Relaxed structures from a DFT study of these cases:
- Mg on Ga's site with added H near the interface of Al2O3 on GaN(0001)
- Mg on Ga's site near the interface of Al2O3 on GaN(0001)

They can include metastable forms and reference structures, such as a clean host or a free molecule. Learned potentials proposed many of the starting structures, and made any amorphous part.

A periodic cell (Al52Ga74H5MgN75O79), relaxed in r2SCAN:
286
Lattice="11.4785 0 0 -0.4415 11.47 0 -0.3313 -0.3754 23.6772" pbc="T T T"
N 7.873 5.497 0.024
N 0.791 10.094 0.022
N 8.746 2.462 0.102
N 2.529 4.005 0.063
N 10.957 4.788 0.105
N 6.973 8.559 0.131
N 6.549 0.183 0.213
N 0.34 1.694 0.18
N 4.755 6.268 0.177
N 3.911 9.368 0.192
N 1.694 7.07 0.264
N 10.048 7.836 0.279
N 9.157 10.895 0.272
Ga 5.165 1.485 0.665
Ga 2.159 2.197 0.695
Ga 7.363 3.74 0.667
Ga 4.314 4.457 0.727
Ga 6.58 6.756 0.747
Ga 2.539 10.64 0.719
Ga 8.309 0.739 0.845
Ga 10.48 3.015 0.764
Ga 1.225 5.238 0.778
Ga 9.587 6.006 0.794
Ga 3.492 7.579 0.826
Ga 0.337 8.369 0.829
Ga 5.689 9.839 0.798
Ga 10.966 11.346 0.789
Ga 8.692 9.091 0.876
N 5.192 1.439 2.654
N 2.114 2.207 2.665
N 10.507 2.978 2.715
N 7.402 3.732 2.667
N 4.312 4.464 2.686
N 1.227 5.247 2.714
N 9.627 6.013 2.736
N 6.572 6.794 2.702
N 5.676 9.872 2.733
N 2.535 10.647 2.674
N 10.953 11.386 2.723
N 8.297 0.701 2.771
N 3.46 7.567 2.799
N 0.345 8.347 2.76
N 8.724 9.104 2.791
Ga 3.435 0.95 3.341
Ga 5.654 3.204 3.328
Ga 4.834 6.219 3.265
Ga 1.621 7.025 3.344
Ga 3.891 9.435 3.29
Ga 6.524 0.197 3.365
Ga 0.354 1.701 3.361
Ga 8.736 2.49 3.37
Ga 2.549 3.975 3.357
Ga 10.945 4.749 3.39
Ga 7.867 5.495 3.359
Ga 10.043 7.807 3.407
Ga 6.97 8.578 3.4
Ga 0.796 10.134 3.413
Ga 9.188 10.889 3.398
N 4.84 6.239 5.245
N 6.526 0.183 5.316
N 3.444 0.944 5.3
N 0.345 1.714 5.316
N 8.747 2.473 5.326
N 5.653 3.218 5.288
N 2.552 3.971 5.315
N 10.96 4.761 5.344
N 7.856 5.499 5.309
N 1.73 6.985 5.285
Ga 3.502 7.545 5.326
N 9.989 7.788 5.315
N 6.952 8.595 5.34
N 3.885 9.392 5.271
N 0.808 10.188 5.316
N 9.188 10.885 5.344
Ga 4.319 4.481 5.917
Ga 6.57 6.798 5.944
Ga -0.072 -0.079 5.986
Ga 8.301 0.682 5.963
Ga 5.195 1.447 5.95
Ga 2.107 2.193 5.971
Ga 10.515 2.977 5.981
Ga 7.412 3.734 5.953
Ga 1.251 5.265 5.992
Ga 9.616 6.039 5.965
Mg 0.351 8.326 5.99
Ga 8.754 9.084 5.968
Ga 5.643 9.876 5.963
Ga 2.527 10.64 5.968
H 3.038 7.662 7.181
N 8.29 0.672 7.917
N 5.172 1.454 7.899
N 2.092 2.206 7.936
N 10.514 2.954 7.945
N 7.408 3.742 7.904
N 4.306 4.517 7.862
N 9.6 6.024 7.925
N 6.53 6.818 7.889
N 8.752 9.095 7.927
N 5.618 9.885 7.911
N 2.529 10.634 7.927
N -0.075 -0.093 7.954
N 1.213 5.267 7.977
N 0.341 8.308 8.039
N 3.376 7.589 8.134
Ga 8.734 2.454 8.543
Ga 5.631 3.236 8.506
Ga 4.78 6.28 8.499
Ga 6.973 8.623 8.521
Ga 6.512 0.211 8.561
Ga 3.415 0.94 8.586
Ga 0.343 1.668 8.631
Ga 2.561 3.982 8.551
Ga 10.893 4.748 8.585
Ga 7.842 5.531 8.56
Ga 10.062 7.799 8.6
Ga 3.863 9.43 8.602
Ga 0.778 10.071 8.633
Ga 9.194 10.88 8.579
Ga 1.567 7.041 8.714
N 5.622 3.263 10.432
N 4.772 6.33 10.418
N 6.481 0.256 10.51
N 3.393 0.932 10.545
N 8.731 2.457 10.482
N 2.594 3.979 10.515
N 7.804 5.537 10.524
N 6.978 8.671 10.454
N 3.85 9.392 10.526
N 9.211 10.891 10.531
N 0.338 1.642 10.633
N 10.867 4.746 10.566
N 10.051 7.755 10.568
N 0.799 10.031 10.61
N 1.678 7.02 10.663
Ga 1.211 5.199 11.044
Ga 10.465 2.93 11.147
Ga 7.384 3.724 11.053
Ga 4.369 4.564 11.078
Ga 6.505 6.874 11.08
Ga 3.481 7.595 11.115
Ga 8.764 9.116 11.105
Ga 5.636 9.932 11.083
Ga 8.276 0.674 11.181
Ga 5.139 1.53 11.174
Ga 2.115 2.215 11.212
Ga 2.526 10.627 11.236
Ga 9.524 6.023 11.286
Ga 0.315 8.253 11.291
Ga -0.519 11.279 11.31
H 8.306 0.625 12.715
O 6.586 7.388 12.844
O 4.781 1.954 12.947
O 7.308 3.378 12.879
O 4.765 4.79 12.919
O 1.091 5.018 12.868
O 3.888 7.515 12.909
O 9.065 8.979 12.939
O 5.352 10.001 12.899
O 1.824 2.449 13.054
O 10.382 3.001 13.089
O 9.027 6.134 13.147
O -0.257 10.721 13.111
O 2.559 10.851 13.117
O 0.208 7.865 13.2
Al 5.596 3.322 13.747
Al 8.143 7.679 13.674
Al 0.494 3.58 13.805
Al 5.302 8.381 13.821
Al 8.715 2.906 13.89
Al 4.02 6.07 13.933
Al 4.173 10.886 13.947
Al 0.824 6.381 13.955
Al 10.563 9.216 14.086
Al 1.126 11.16 14.32
Al 2.836 2.415 14.534
O 8.637 1.335 14.758
O -0.305 5.241 14.844
O 2.418 6.209 14.772
Al 9.33 5.738 14.924
O 6.961 8.621 14.867
O 5.514 0.481 15.017
O 4.108 3.616 15
O 4.251 9.418 14.983
O 5.08 6.853 15.076
O 9.634 7.629 15.116
O 0.4 0.805 15.175
O 3.019 0.769 15.247
O 6.637 2.985 15.23
O 8.967 4.017 15.193
O 0.709 9.651 15.25
O 9.434 10.252 15.236
Al 10.131 0.51 15.374
O 1.351 3.159 15.37
Al 7.007 1.18 15.594
O 7.524 5.944 15.664
Al 7.951 9.645 15.956
Al 6.497 7.319 16.138
Al 7.452 4.224 16.295
Al 4.48 0.852 16.507
Al 2.41 6.501 16.519
Al 0.616 1.98 16.64
Al -0.168 5.069 16.642
O 7.235 11.098 16.562
Al 4.335 3.975 16.729
Al 4.064 9.164 16.671
O 10.314 1.444 16.851
O 0.738 6.498 16.918
O 2.577 8.226 16.857
Al 0.973 9.12 16.901
O 9.721 5.831 16.975
Al 9.615 7.618 17.029
O 7.963 8.277 17.099
O 6.133 1.45 17.212
O 3.805 2.383 17.291
O 5.914 4.534 17.371
O 3.223 5.226 17.422
O 5.322 8.061 17.356
O 10.766 8.907 17.444
O -0.02 3.558 17.515
O 3.967 10.761 17.463
O 8.493 3.825 17.781
Al 9.548 2.464 18.033
Al 7.132 0.378 18.082
O 1.494 1.401 18.126
O 1.556 9.869 18.483
Al 9.055 5.366 18.703
O 8.48 1.195 18.764
Al 3.307 2.333 18.984
O 9.695 7.233 19.016
Al 5.066 7.682 19.068
Al 10.261 9.304 19.127
Al 1.522 -0.011 19.213
Al 5.89 4.646 19.197
O 8.672 10.13 19.345
O 5.896 10.801 19.253
O -0.637 11.022 19.318
Al 0.306 3.467 19.385
O 2.134 3.685 19.356
Al 2.924 5.33 19.376
O 4.645 6.016 19.426
O 3.743 8.818 19.427
Al 4.083 10.659 19.36
O 10.553 2.201 19.507
O 10.702 4.964 19.457
O 1.674 6.65 19.464
O 3.393 0.613 19.602
Al 9.853 0.504 19.675
O 4.812 3.279 19.673
O 7.528 5.217 19.706
Al 1.941 8.454 19.653
Al -0.194 6.672 19.816
O 6.496 8.098 19.934
Al 7.106 9.694 19.858
O 0.117 8.51 20.081
O 1.578 -0.272 21.137
O 6.734 2.088 21.335
O 0.533 3.619 21.306
O 3.041 5.145 21.306
O 3.975 10.625 21.326
O 9.319 0.632 21.408
O 3.406 2.293 21.54
O 5.803 4.778 21.536
O 2.039 8.655 21.475
Al 5.244 2.943 21.552
O 8.96 3.86 21.568
Al 7.602 5.134 21.646
O 10.791 6.324 21.557
O 7.235 9.765 21.627
Al 3.165 0.465 21.67
O 8.023 6.923 21.717
O 4.828 7.645 21.742
O 10.018 9.266 21.725
Al 0.471 9.597 21.757
Al 8.349 2.136 21.89
Al 2.233 3.645 21.852
Al 10.606 4.522 21.901
Al 6.634 8.072 21.875
Al 4.476 5.901 21.985
Al 3.664 9.006 22.011
Al 9.63 7.529 22.133
Al 8.759 10.482 22.134
H -0.013 1.302 22.835
H 6.257 -0.211 22.869
H 1.372 6.733 22.921
N 3.097 0.52 23.638
N 5.268 2.864 23.637

A periodic cell (Al52Ga74H5MgN75O79, charge +1, net moment 1 μB), relaxed in r2SCAN:
286
Lattice="11.4785 0 0 -0.4415 11.47 0 -0.3313 -0.3754 23.6772" pbc="T T T"
N 7.854 5.495 0.028
N 8.735 2.46 0.104
N 2.527 4.002 0.063
N 10.947 4.783 0.097
N 6.956 8.553 0.142
N 0.791 10.078 0.056
N 6.537 0.174 0.225
N 0.335 1.695 0.17
N 4.751 6.26 0.157
N 3.909 9.365 0.17
N 1.674 7.07 0.281
N 10.048 7.836 0.318
N 9.146 10.896 0.269
Ga 5.158 1.485 0.661
Ga 2.158 2.193 0.686
Ga 7.348 3.737 0.662
Ga 4.308 4.467 0.739
Ga 2.554 10.63 0.717
Ga 8.295 0.737 0.841
Ga 10.471 3.011 0.752
Ga 1.217 5.23 0.768
Ga 9.57 5.99 0.777
Ga 6.555 6.75 0.762
Ga 3.492 7.575 0.79
Ga 5.666 9.83 0.814
Ga 10.956 11.349 0.766
Ga 0.337 8.362 0.889
Ga 8.669 9.097 0.863
N 5.189 1.444 2.656
N 2.112 2.191 2.663
N 10.496 2.976 2.709
N 7.391 3.723 2.667
N 4.306 4.488 2.707
N 1.226 5.227 2.709
N 9.599 5.984 2.722
N 6.54 6.787 2.726
N 3.47 7.563 2.725
N 2.566 10.634 2.677
N 10.934 11.402 2.707
N 8.285 0.694 2.772
N 8.693 9.111 2.781
N 5.642 9.86 2.754
N 0.352 8.328 2.873
Ga 3.445 0.941 3.339
Ga 5.641 3.212 3.327
Ga 1.749 6.966 3.343
Ga 9.954 7.771 3.342
Ga 6.508 0.186 3.363
Ga 0.347 1.712 3.354
Ga 8.726 2.484 3.364
Ga 2.553 3.957 3.355
Ga 10.941 4.746 3.38
Ga 7.834 5.482 3.359
Ga 4.78 6.265 3.354
Ga 6.941 8.573 3.404
Ga 3.869 9.356 3.365
Ga 0.819 10.214 3.355
Ga 9.176 10.889 3.392
Mg 0.344 8.318 5.214
N 6.519 0.181 5.315
N 3.442 0.943 5.299
N 0.337 1.713 5.314
N 8.739 2.466 5.324
N 5.644 3.22 5.289
N 2.546 3.958 5.315
N 10.942 4.755 5.335
N 7.839 5.493 5.31
N 4.781 6.281 5.308
N 1.761 6.943 5.279
N 9.931 7.77 5.281
N 6.944 8.594 5.346
N 3.857 9.353 5.319
N 0.81 10.233 5.287
N 9.185 10.879 5.342
Ga 5.189 1.451 5.95
Ga 4.312 4.497 5.922
Ga 6.539 6.794 5.95
Ga 3.434 7.554 5.947
Ga -0.085 -0.074 5.99
Ga 8.289 0.678 5.963
Ga 2.102 2.189 5.972
Ga 10.502 2.974 5.981
Ga 7.4 3.729 5.955
Ga 1.234 5.253 5.983
Ga 9.597 6.029 5.964
Ga 8.736 9.086 5.972
Ga 5.619 9.873 5.961
Ga 2.534 10.639 5.972
H 0.336 8.349 7.171
N 8.296 0.663 7.916
N 5.177 1.448 7.895
N 2.096 2.192 7.935
N 10.517 2.955 7.942
N 7.415 3.732 7.903
N 4.314 4.508 7.868
N 9.607 6.018 7.92
N 6.548 6.811 7.895
N 3.428 7.569 7.901
N 8.763 9.088 7.928
N 5.625 9.88 7.907
N 2.53 10.627 7.927
N -0.074 -0.094 7.953
N 1.219 5.255 7.96
N 0.345 8.312 8.176
Ga 8.739 2.446 8.549
Ga 5.636 3.229 8.51
Ga 2.575 3.967 8.548
Ga 4.778 6.294 8.493
Ga 6.973 8.616 8.523
Ga 3.861 9.359 8.549
Ga 6.514 0.199 8.561
Ga 3.43 0.929 8.591
Ga 0.346 1.673 8.639
Ga 10.906 4.747 8.59
Ga 7.842 5.517 8.567
Ga 1.721 7.012 8.626
Ga 10.006 7.768 8.644
Ga 9.197 10.875 8.591
Ga 0.804 10.142 8.679
N 5.632 3.252 10.432
N 4.785 6.32 10.414
N 6.488 0.249 10.504
N 3.401 0.922 10.543
N 8.741 2.449 10.483
N 2.603 3.972 10.507
N 7.816 5.53 10.526
N 6.988 8.667 10.452
N 3.851 9.374 10.486
N 9.221 10.884 10.536
N 0.345 1.636 10.632
N 10.876 4.744 10.562
N 1.706 7.021 10.591
N 10.057 7.748 10.578
N 0.804 10.029 10.619
Ga 1.225 5.207 11.025
Ga 7.392 3.716 11.058
Ga 4.378 4.556 11.077
Ga 6.513 6.868 11.084
Ga 3.498 7.588 11.107
Ga 8.764 9.116 11.124
Ga 5.631 9.924 11.07
Ga 8.278 0.669 11.188
Ga 5.147 1.522 11.176
Ga 2.124 2.211 11.215
Ga 10.473 2.928 11.156
Ga 2.545 10.614 11.236
Ga 9.531 6.012 11.304
Ga 0.338 8.236 11.281
Ga -0.516 11.28 11.333
H 8.31 0.602 12.72
O 1.101 5.028 12.849
O 6.596 7.39 12.843
O 4.788 1.941 12.945
O 7.318 3.365 12.877
O 4.781 4.782 12.914
O 3.897 7.512 12.899
O 9.075 8.972 12.945
O 5.34 10.002 12.881
O 1.833 2.453 13.047
O 10.393 3.004 13.088
O -0.251 10.72 13.119
O 2.561 10.835 13.108
O 9.036 6.128 13.15
O 0.227 7.854 13.175
Al 8.149 7.673 13.686
Al 5.605 3.31 13.75
Al 0.507 3.592 13.804
Al 5.307 8.389 13.819
Al 8.724 2.905 13.899
Al 4.041 6.067 13.924
Al 4.173 10.9 13.949
Al 0.843 6.381 13.953
Al 10.572 9.208 14.097
Al 1.137 11.141 14.333
Al 2.845 2.402 14.528
O 8.655 1.329 14.754
O -0.284 5.232 14.837
O 2.439 6.198 14.758
Al 9.346 5.734 14.931
O 6.968 8.625 14.865
O 5.537 0.481 15.014
O 4.121 3.603 14.993
O 4.263 9.427 14.979
O 5.09 6.858 15.072
O 9.646 7.627 15.112
O 3.048 0.746 15.223
O 0.425 0.784 15.203
O 6.655 2.982 15.227
O 8.975 4.019 15.194
O 0.711 9.616 15.24
O 9.445 10.254 15.239
Al 10.149 0.512 15.383
O 1.365 3.148 15.36
Al 7.026 1.179 15.597
O 7.536 5.95 15.665
Al 7.959 9.648 15.956
Al 6.504 7.323 16.14
Al 7.456 4.228 16.293
Al 4.5 0.85 16.503
Al 2.438 6.51 16.502
Al 0.629 1.997 16.648
Al -0.137 5.096 16.641
O 7.248 11.1 16.567
Al 4.335 3.97 16.725
Al 4.082 9.172 16.669
O 10.322 1.486 16.839
O 0.748 6.56 16.859
O 2.608 8.226 16.852
Al 0.974 9.065 16.893
O 9.743 5.83 16.972
Al 9.615 7.615 17.033
O 7.967 8.279 17.097
O 6.144 1.454 17.211
O 3.805 2.374 17.278
O 5.912 4.533 17.365
O 3.213 5.218 17.414
O 5.332 8.064 17.359
O 10.76 8.908 17.442
O 0.034 3.594 17.519
O 3.979 10.764 17.467
O 8.494 3.832 17.781
Al 9.528 2.461 18.038
Al 7.131 0.372 18.085
O 1.508 1.41 18.135
O 1.55 9.849 18.475
Al 9.057 5.368 18.706
O 8.482 1.185 18.766
Al 3.286 2.32 18.965
O 9.693 7.222 19.013
Al 5.068 7.679 19.07
Al 10.271 9.316 19.119
Al 1.531 -0.023 19.205
Al 5.885 4.64 19.193
O 5.902 10.792 19.255
O -0.632 11.032 19.306
Al 0.309 3.47 19.383
O 2.136 3.682 19.368
Al 2.917 5.328 19.372
O 4.639 6.013 19.422
O 1.657 6.646 19.449
O 3.743 8.814 19.44
O 8.683 10.127 19.373
Al 4.089 10.656 19.364
O 10.551 2.208 19.496
O 10.693 4.959 19.486
O 3.387 0.602 19.603
Al 9.86 0.509 19.681
O 4.806 3.268 19.663
O 7.524 5.219 19.705
Al 1.936 8.449 19.653
Al -0.205 6.675 19.832
O 6.502 8.088 19.937
Al 7.11 9.684 19.862
O 0.106 8.512 20.09
O 1.576 -0.289 21.144
O 6.722 2.071 21.343
O 0.53 3.608 21.31
O 3.033 5.146 21.301
O 3.978 10.625 21.325
O 9.322 0.636 21.412
O 3.405 2.285 21.546
Al 5.234 2.935 21.537
O 5.8 4.766 21.525
O 2.034 8.641 21.477
O 8.948 3.856 21.571
Al 7.595 5.133 21.638
O 10.793 6.328 21.576
O 7.231 9.759 21.634
Al 3.162 0.458 21.665
O 8.029 6.921 21.736
O 4.831 7.637 21.737
Al 2.233 3.641 21.844
O 10.024 9.264 21.758
Al 0.471 9.583 21.77
Al 8.339 2.133 21.889
Al 10.599 4.518 21.882
Al 6.632 8.066 21.878
Al 4.476 5.893 21.968
Al 3.667 9.001 21.989
Al 8.755 10.48 22.126
Al 9.635 7.53 22.161
H -0.014 1.311 22.826
H 6.242 -0.231 22.88
H 1.309 6.75 22.938
N 3.092 0.514 23.64
N 5.257 2.865 23.645

A periodic cell (Al52Ga74H5MgN75O79), relaxed in r2SCAN:
286
Lattice="11.4785 0 0 -0.4415 11.47 0 -0.3313 -0.3754 23.6772" pbc="T T T"
N 7.851 5.495 0.024
N 0.787 10.086 0.03
N 8.736 2.459 0.104
N 2.523 4.001 0.073
N 10.951 4.78 0.103
N 6.947 8.554 0.136
N 6.534 0.174 0.225
N 0.333 1.685 0.181
N 4.745 6.262 0.159
N 1.681 7.06 0.241
N 3.898 9.365 0.179
N 10.036 7.833 0.292
N 9.147 10.896 0.269
Ga 5.153 1.484 0.669
Ga 2.154 2.191 0.698
Ga 7.348 3.737 0.667
Ga 4.307 4.467 0.746
Ga 2.539 10.626 0.738
Ga 8.293 0.736 0.844
Ga 10.473 3.006 0.76
Ga 1.221 5.238 0.787
Ga 9.569 5.988 0.769
Ga 6.55 6.75 0.761
Ga 3.48 7.572 0.808
Ga 0.345 8.356 0.827
Ga 5.658 9.831 0.819
Ga 10.959 11.336 0.789
Ga 8.663 9.096 0.854
N 5.18 1.444 2.659
N 2.108 2.195 2.667
N 10.501 2.97 2.713
N 7.393 3.731 2.67
N 4.306 4.488 2.707
N 1.228 5.251 2.723
N 9.604 5.987 2.72
N 6.532 6.787 2.722
N 3.441 7.561 2.739
N 2.533 10.619 2.698
N 10.942 11.373 2.728
N 8.281 0.697 2.771
N 0.343 8.318 2.768
N 8.694 9.104 2.773
N 5.635 9.861 2.754
Ga 3.428 0.931 3.339
Ga 5.638 3.215 3.329
Ga 10.012 7.782 3.252
Ga 6.501 0.188 3.364
Ga 0.35 1.692 3.357
Ga 8.726 2.488 3.364
Ga 2.548 3.968 3.356
Ga 10.952 4.744 3.373
Ga 7.836 5.497 3.351
Ga 4.762 6.27 3.351
Ga 1.683 7.024 3.396
Ga 6.936 8.573 3.393
Ga 3.856 9.354 3.367
Ga 0.79 10.116 3.407
Ga 9.17 10.889 3.388
N 9.951 7.88 5.242
H 10.588 8.68 5.155
N 6.517 0.186 5.314
N 3.437 0.935 5.298
N 0.341 1.703 5.316
N 8.748 2.484 5.321
N 5.665 3.23 5.29
N 2.561 3.946 5.314
N 10.965 4.767 5.332
N 7.895 5.547 5.308
N 4.803 6.269 5.304
N 1.772 6.941 5.301
N 6.915 8.596 5.337
N 3.848 9.35 5.32
N 0.77 10.142 5.326
N 9.172 10.886 5.342
Ga 5.191 1.455 5.948
Ga 7.423 3.755 5.949
Ga 4.325 4.491 5.923
Ga 3.472 7.534 5.942
Ga -0.083 -0.082 5.996
Ga 8.285 0.699 5.96
Ga 2.108 2.183 5.973
Ga 10.516 2.973 5.979
Ga 1.27 5.239 5.986
Ga 9.653 6.02 5.978
Ga 6.545 6.794 5.953
Ga 8.628 9.145 6.002
Ga 5.597 9.883 5.961
Ga 2.525 10.637 5.966
Mg 0.602 8.29 6.131
N 8.294 0.676 7.913
N 5.178 1.456 7.895
N 2.099 2.195 7.936
N 10.523 2.962 7.94
N 7.423 3.751 7.898
N 4.319 4.511 7.869
N 9.624 6.042 7.911
N 6.549 6.817 7.896
N 3.432 7.57 7.903
N 8.757 9.096 7.931
N 5.628 9.886 7.908
N 2.528 10.628 7.924
N -0.075 -0.092 7.957
N 1.23 5.255 7.966
N 0.36 8.306 8.088
Ga 8.742 2.459 8.541
Ga 5.642 3.238 8.503
Ga 2.579 3.971 8.546
Ga 4.774 6.3 8.492
Ga 6.969 8.62 8.53
Ga 3.856 9.362 8.542
Ga 6.512 0.207 8.556
Ga 3.425 0.928 8.585
Ga 0.351 1.671 8.632
Ga 10.919 4.756 8.583
Ga 7.854 5.537 8.558
Ga 1.689 7.047 8.626
Ga 10.079 7.804 8.615
Ga 0.789 10.085 8.65
Ga 9.196 10.889 8.586
N 5.638 3.259 10.428
N 4.789 6.323 10.415
N 6.489 0.253 10.503
N 3.404 0.927 10.542
N 8.742 2.457 10.478
N 2.607 3.972 10.51
N 7.823 5.537 10.519
N 6.988 8.67 10.456
N 3.853 9.378 10.486
N 9.218 10.891 10.533
N 0.347 1.643 10.631
N 10.879 4.75 10.557
N 1.712 7.021 10.605
N 10.058 7.756 10.569
N 0.806 10.036 10.614
Ga 7.396 3.724 11.05
Ga 1.231 5.21 11.018
Ga 10.476 2.934 11.143
Ga 4.382 4.559 11.07
Ga 6.517 6.87 11.076
Ga 3.5 7.589 11.101
Ga 8.77 9.117 11.109
Ga 5.631 9.927 11.062
Ga 8.28 0.675 11.179
Ga 5.15 1.527 11.168
Ga 2.127 2.212 11.21
Ga 2.543 10.618 11.222
Ga 9.538 6.023 11.287
Ga 0.342 8.242 11.257
Ga -0.511 11.281 11.314
H 8.31 0.628 12.712
O 1.097 5.026 12.846
O 6.594 7.384 12.841
O 4.797 1.945 12.941
O 7.318 3.379 12.875
O 4.773 4.785 12.914
O 3.895 7.512 12.899
O 9.071 8.977 12.938
O 5.347 9.996 12.88
O 1.832 2.454 13.051
O 10.391 3.006 13.082
O 9.035 6.131 13.143
O -0.255 10.726 13.112
O 2.565 10.845 13.107
O 0.221 7.863 13.174
Al 5.603 3.317 13.741
Al 8.149 7.676 13.673
Al 0.503 3.59 13.795
Al 5.306 8.38 13.811
Al 8.724 2.905 13.886
Al 4.029 6.067 13.923
Al 0.833 6.383 13.939
Al 4.179 10.887 13.936
Al 10.572 9.213 14.077
Al 1.134 11.156 14.316
Al 2.835 2.414 14.535
O 8.646 1.333 14.753
O -0.295 5.239 14.831
O 2.425 6.205 14.76
Al 9.338 5.735 14.92
O 6.965 8.621 14.861
O 5.523 0.476 15.012
O 4.113 3.611 14.994
O 4.259 9.419 14.975
O 5.084 6.852 15.07
O 9.642 7.626 15.109
O 0.411 0.799 15.178
O 3.027 0.764 15.236
O 6.643 2.982 15.226
O 8.973 4.015 15.189
O 0.713 9.641 15.24
O 9.441 10.249 15.232
Al 10.139 0.507 15.371
O 1.351 3.16 15.366
Al 7.014 1.178 15.59
O 7.529 5.943 15.661
Al 7.956 9.643 15.95
Al 6.5 7.318 16.133
Al 7.455 4.223 16.291
Al 4.487 0.848 16.499
Al 2.418 6.5 16.507
Al 0.618 1.98 16.638
Al -0.158 5.068 16.631
O 7.241 11.096 16.559
Al 4.339 3.972 16.724
Al 4.069 9.164 16.663
O 10.317 1.444 16.846
O 2.584 8.224 16.848
O 0.744 6.502 16.903
Al 0.975 9.11 16.893
O 9.73 5.827 16.967
Al 9.618 7.613 17.023
O 7.967 8.275 17.092
O 6.137 1.448 17.206
O 3.806 2.378 17.28
O 5.916 4.53 17.369
O 3.224 5.222 17.414
O 5.324 8.059 17.352
O 10.766 8.903 17.438
O -0.019 3.56 17.512
O 3.969 10.759 17.459
O 8.494 3.824 17.777
Al 9.549 2.463 18.029
Al 7.134 0.374 18.078
O 1.498 1.401 18.122
O 1.552 9.863 18.477
Al 9.055 5.364 18.698
O 8.482 1.193 18.759
Al 3.294 2.326 18.969
O 9.692 7.226 19.008
Al 5.063 7.679 19.065
Al 10.262 9.306 19.118
Al 1.523 -0.015 19.209
Al 5.884 4.641 19.198
O 5.896 10.798 19.25
O 2.128 3.683 19.344
O -0.639 11.024 19.31
Al 0.305 3.468 19.383
Al 2.918 5.325 19.371
O 4.639 6.013 19.422
O 3.739 8.816 19.423
O 8.672 10.126 19.351
Al 4.082 10.658 19.357
O 10.553 2.2 19.503
O 10.698 4.96 19.463
O 1.666 6.647 19.46
O 3.387 0.608 19.598
Al 1.936 8.451 19.649
Al 9.853 0.505 19.675
O 4.802 3.272 19.667
O 7.526 5.215 19.703
Al -0.201 6.671 19.818
O 6.493 8.095 19.933
Al 7.103 9.689 19.859
O 0.108 8.508 20.079
O 1.572 -0.277 21.137
O 6.723 2.083 21.339
O 0.533 3.617 21.306
O 3.034 5.136 21.299
O 3.971 10.625 21.321
O 9.314 0.633 21.407
O 3.398 2.286 21.546
Al 5.232 2.939 21.55
O 5.797 4.771 21.523
O 2.032 8.653 21.468
O 8.952 3.858 21.571
Al 7.593 5.132 21.641
O 10.781 6.323 21.56
O 7.23 9.761 21.629
Al 3.159 0.459 21.675
O 8.015 6.922 21.723
O 4.82 7.641 21.733
O 10.015 9.264 21.735
Al 0.468 9.593 21.761
Al 8.339 2.134 21.892
Al 2.229 3.641 21.863
Al 10.602 4.518 21.896
Al 6.622 8.069 21.877
Al 4.469 5.895 21.975
Al 3.658 9.005 22.004
Al 9.623 7.528 22.14
Al 8.754 10.482 22.13
H -0.018 1.291 22.837
H 6.238 -0.229 22.881
H 1.345 6.714 22.898
N 3.088 0.51 23.646
N 5.255 2.864 23.644
